clean InP (110), reaction As (adatom) + P (top layer) → As (top layer) + P (adatom) (an adatom's exchange into the top layer), surface supercell of 1.47 nm² by r2SCAN+rVV10 -> ZPE contribution to the reaction energy ΔE 0.00 eV